{"formula": "hydroxylated monoclinic HfO2(-111), with 2.3 terminal OH and 2.3 bridging OH per nm²", "case": "surface Hf atom (bonded to 6 O, and to F of the adsorbate; 1.9 Å below the adsorbate-free surface's top heavy atom) beside intact adsorbed CHF3, coverage 0.76 per nm²", "xc": "r²SCAN on r²SCAN+rVV10 geometries", "Bader charge on Hf in the ground state [e]": 2.65, "Bader charge on Hf in the core-hole state, including the charge of the hole [e]": 2.79}
{"formula": "polar orthorhombic HfO2 (space group Pca2_1) with 6.25% of the cations replaced by Y and 6.25% by Ta", "case": "(001) film, +2% biaxial strain, Hf28Y2Ta2O64 SQS cell, single domain, axis 1 = long axis, axis 3 ∥ P (fluorite reference)", "xc": "r²SCAN+rVV10", "remark": "not checked against measurements", "C11 [GPa]": 250, "C22 [GPa]": 376, "C33 [GPa]": 360, "C23 [GPa]": 109, "C13 [GPa]": 67, "C12 [GPa]": 75}
{"formula": "amorphous Al2O3 film surface with an areal OH density of 7.2/nm²", "case": "reaction BuCCH → C6H9* + H* (by C-H scission; BuCCH = 1-hexyne), surface cell area 1.11 nm²", "xc": "r²SCAN+rVV10", "remark": "this method missed its lab check on barriers; a lower path may exist; includes a surface proton's move; one patch of a glass that a learned potential made; the slab has a lower form", "activation barrier from the adsorbed state [eV]": 1.32}
{"formula": "amorphous SiO2 film surface with an areal OH density of 4.1/nm²", "case": "reaction [CHO2]* + HfCl4 → Cl* + [CHO2]HfCl3 at a full inhibitor layer of HCOOH (bound by HCOOH + OH* → CHO2* + H2O; 4.1 per nm²), less one molecule per cell,, surface cell area 1.45 nm², p = 10 Pa", "xc": "transition-state theory on HSE06-D3(BJ)//r²SCAN+rVV10", "remark": "not checked against measurements; an unconfirmed saddle; one patch of a glass that a learned potential made; the slab has a lower form; with estimated vibrations", "log k (base 10, k in s⁻¹) for the surface reaction from the adsorbed state at 250 °C": 5.3}
{"formula": "*H2O + *Br → *HBr + *OH on Mo(321)", "xc": "optB88-vdW//rev-vdW-DF2", "remark": "not checked against measurements", "reaction energy with each species adsorbed separately [eV]": 1.00}
{"formula": "Lu/Nb co-doped tetragonal ZrO2 (P42/nmc) with 3.12% Lu and 3.12% Nb on the cation sites", "case": "zero stress, one Zr30LuNbO64 special quasirandom structure (SQS)", "xc": "r²SCAN+rVV10", "mean atomic charge of Lu from Bader analysis [e]": 2.24, "mean atomic charge of Zr from Bader analysis [e]": 2.70, "mean atomic charge of Nb from Bader analysis [e]": 2.84, "mean atomic charge of O from Bader analysis [e]": -1.34}
{"formula": "platinum-electrode MIM stack, Pt(111)/a-HfO2/Pt(111)", "case": "the stack's interface 2", "xc": "DFT-HSE06", "remark": "one small model of the interface; run without spin; this method failed its lab check", "SBH for electrons at the metal/oxide contact [eV]": 3.43}
{"formula": "SiMe3(OH) adsorbed on bare Ru(0001)", "case": "associative (non-dissociative) adsorption at 0.99 nm⁻²", "xc": "r²SCAN+rVV10", "remark": "this method missed its lab check", "adsorption energy, negative when adsorption is favourable [eV]": -1.10}
{"formula": "an isolated pair of neutral Be and Ba atoms", "case": "lowest electronic state found, relative to the separate atoms", "xc": "scalar-relativistic CCSD(T)", "remark": "not checked against measurements", "two-body interaction energy at 0.125 Å separation [eV]": 10150.9, "two-body interaction energy at 0.15 Å separation [eV]": 7413.7, "two-body interaction energy at 0.2 Å separation [eV]": 4340.0, "two-body interaction energy at 0.25 Å separation [eV]": 2714.4, "two-body interaction energy at 0.3 Å separation [eV]": 1795.3, "two-body interaction energy at 0.35 Å separation [eV]": 1252.5}
{"formula": "bond scission of adsorbed SiF3CH3 that gives SiF2CH3* and F* on iridium (111)", "xc": "rev-vdW-DF2", "dTS(Si-F), breaking bond [Å]": 1.76, "transition-state imaginary-mode wavenumber with immobile slab atoms, sign dropped [cm^-1]": 113, "net charge on the adsorbate at the saddle point (Bader partitioning) [e]": -0.20, "ZPVE correction to the forward barrier height [eV]": -0.03}
{"formula": "B–Re pair (neutral atoms, isolated)", "case": "lowest-energy state found, μ > 0 for Re(δ+) polarity", "xc": "scalar-relativistic r²SCAN", "dipole moment at a separation of 0.5 Å [D]": 1.64, "dipole moment at a separation of 0.6 Å [D]": 2.14, "dipole moment at a separation of 0.7 Å [D]": 2.59, "dipole moment at a separation of 0.8 Å [D]": 2.91, "dipole moment at a separation of 0.9 Å [D]": -1.18, "dipole moment at a separation of 1 Å [D]": 1.48}
{"formula": "Zr-N bond-breaking reaction in wet etching of an oxidized zirconium nitride surface (modeled as the cluster Zr(OH)3-NH2) by aqueous OH⁻", "case": "3 additional explicit water molecules, 1 M etchant, hydrolysis", "xc": "ωB97M-V/SMD//B3LYP-D4", "remark": "this method missed its lab check; includes the metal's uptake of water; the metal may hold too few waters", "ΔG of the reactant complex vs. separated reactants (25 °C) [kJ mol⁻¹]": -127.9, "Gibbs energy of the activated complex for zirconium–nitrogen bond rupture minus that of the isolated reactants at 25 °C [kJ mol⁻¹]": -88.0, "relative free energy of the product complex (PC) at 25 °C, with the sum of the isolated reactants set to zero [kJ mol⁻¹]": -116.3}
{"formula": "InGaZnO4 quenched into the amorphous state at 270 K ps⁻¹", "case": "Zn atom (bonded to 4 O; to 5 O without the defect; 3.91 Å from the defect) at an O vacancy (charge 0; the missing O was bonded to 2 In and 1 Ga; nearest metals Ga at 1.6 Å, In at 1.7 Å, In at 2.5 Å, In at 3.5 Å and In at 3.5 Å)", "xc": "LAK on r²SCAN geometries", "remark": "such values missed their lab check; a learned potential made the glass", "C_Q (e²qQ/h) of ⁶⁷Zn [MHz]": 28.1}
{"formula": "Zr4CuP", "sg": "P4/mcc", "case": "r2SCAN structure", "xc": "DFT-HSE06", "ρλ along the a axis at constant λ [×10⁻¹⁶ Ω m²]": 22.6, "product of bulk resistivity and electron mean free path for current along c, with constant mean free path [×10⁻¹⁶ Ω m²]": 13.3, "ρ0λ from the directionally averaged conductivity in the constant-mean-free-path approximation [×10⁻¹⁶ Ω m²]": 18.3}
{"formula": "gaseous BBrI2⁺", "case": "doublet, rearranged, cation of: bromodiiodoborane", "xc": "ωB97X-D3(BJ)", "zero-point energy correction [eV]": 0.145}
{"formula": "gas-phase reaction Si5H12 + H2O → Si(SiH3)3(OH) + SiH4", "xc": "ωB97M-V//PBE0-D3(BJ)", "remark": "not checked against measurements; the barrier from the reactants' complex may be much higher", "one-step activation enthalpy at 298 K relative to the separated reactants [kJ mol⁻¹]": 174.4, "one-step free-energy barrier at T = 298 K and p = 1 bar, measured from the isolated reactants [kJ mol⁻¹]": 215, "one-step free-energy barrier at T = 500 K and p = 1 bar, measured from the isolated reactants [kJ mol⁻¹]": 240, "one-step free-energy barrier at T = 700 K and p = 1 bar, measured from the isolated reactants [kJ mol⁻¹]": 264}
{"formula": "bare β-Si3N4(0001)", "case": "intact adsorbed InMe3, coverage 0.67 per nm²", "xc": "r²SCAN on r²SCAN+rVV10 geometries", "remark": "the surface is metastable, as it has a lower form; partly dissociated, with a bond stretched by over 18%; at best metastable, as a reacted form is lower", "vacuum level with the adsorbate relative to that of the adsorbate-free surface [eV]": -0.73}
{"formula": "gaseous SiOF(OH)", "case": "name: fluoro(hydroxo)oxosilicon", "xc": "ωB97M-V//ωB97X-D3(BJ)", "Si 3s character of the added electron's orbital in the geometry-optimised anion [%]": 30, "Si 3p character of the added electron's orbital in the geometry-optimised anion [%]": 25, "O 2p character of the added electron's orbital in the geometry-optimised anion [%]": 24, "F 2p character of the added electron's orbital in the geometry-optimised anion [%]": 5, "fraction of the relaxed anion's excess-electron orbital outside the occupied free-atom shells [%]": 13, "root-mean-square orbital radius r_rms of the excess electron (relaxed anion) [Å]": 1.8}
{"formula": "ordered Hf0.5Zr0.5O2", "sg": "Pc", "case": "Si_Hf–Vac_O center, ordered alloy, ground-state structure in each charge state", "xc": "DFT-r2SCAN", "remark": "not checked against measurements", "(0/-) charge transition level above the VBM [eV]": 3.85, "pressure coefficient of the (0/-1) charge transition level with respect to the valence band edge [meV/GPa]": -15, "pressure coefficient of EC − ε(0/-1) [meV/GPa]": 28}
{"formula": "Si(100)-(2×1), with one Cl on each dimer atom versus amorphous SiO2 with 4.1 OH per nm²", "case": "initial uptake of SiH3Cl with no inhibitor, precursor at 10 Pa", "xc": "transition-state theory on ωB97M-V//r²SCAN+rVV10 (no better than guessing on published processes)", "remark": "r2SCAN+rVV10 missed its lab check on sticking probabilities; first steps on ideal surfaces, not a film's selectivity; one patch of a glass that a learned potential made; the limits are for a further step that takes 1 s or no time; the slab has a lower form; this approach missed its lab check on selectivity", "lower limit of the log10 uptake rate ratio (Cl-terminated Si/SiO2) at 400 °C": -20.3, "lower limit of the log10 uptake rate ratio (Cl-terminated Si/SiO2) at 500 °C": -19.4, "lower limit of the log10 uptake rate ratio (Cl-terminated Si/SiO2) at 600 °C": -18.7, "upper bound on log10 of the ratio of the uptake rate on Cl-terminated Si to that on SiO2 at 400 °C": -6.0, "upper bound on log10 of the ratio of the uptake rate on Cl-terminated Si to that on SiO2 at 500 °C": -5.2, "upper bound on log10 of the ratio of the uptake rate on Cl-terminated Si to that on SiO2 at 600 °C": -4.5}
{"formula": "isolated slab of 6 cation layers cut parallel to the (001) plane of β-Ga2O3 (space group C2/m)", "case": "indices based on a 12.2 × 3.0 × 5.8 Å unit cell, 2×1 supercell, coverage of 1 H2O per 37 Å² on each side", "xc": "one-shot HSE06 on r²SCAN+rVV10 orbitals and geometries", "remark": "not checked against measurements", "energy relative to the bulk β (C2/m) phase and free H2O at 0 K [meV per cation]": 115.8}
{"formula": "gallium nitride (GaN)", "case": "point defect Mg_Ga, charge 0, spin 1/2, about C1 symmetry, nucleus: Ga with 4 N at 1.91 to 1.96 Å, 1.91 Å from the atom with the most spin, mean of 2 alike, the lower in isotropic coupling's size of 2 such", "xc": "DD-PBE0 on HSE06 geometries", "remark": "may not be the lowest state of this charge; the cell is far too small for this state", "⁶⁹Ga nuclear quadrupole coupling eQV_zz/h [MHz]": -11.5, "spin density integrated over the atom's Voronoi cell [electrons]": -0.001}
{"formula": "dissociation of TaI5 into TaI4 and I in the gas phase", "xc": "ωB97M-V//ωB97X-D3(BJ)", "remark": "not checked against measurements", "energy required to break the bond at T = 0 K [eV]": 1.67}
{"formula": "breaking of the Si-Ge bond in a cluster model of SiGe, SiH3-GeH3, on reaction with HF in the aqueous phase", "case": "associative pathway, 3 additional explicit waters, etchant concentration 1 mol/L", "xc": "r²SCAN-D4/SMD//B3LYP-D4", "remark": "this method missed its lab check", "ΔG of the reactant complex vs. separated reactants (25 °C) [kJ mol⁻¹]": 29.3, "G(TS1) − ΣG(isolated reactants) at 25 °C (Si–F bond formation and 2 H transfers) [kJ mol⁻¹]": 73.2, "free energy ΔG of the reaction intermediate referenced to infinitely separated reactants (adduct, 25 °C) [kJ mol⁻¹]": 72.6, "Gibbs energy change from the separated reactants to transition state 2 (Si–Ge bond scission accompanied by 2 hydrogen transfers) at 25 °C [kJ mol⁻¹]": 82.4, "relative free energy of the product complex (PC) at 25 °C, with the sum of the isolated reactants set to zero [kJ mol⁻¹]": -35.6}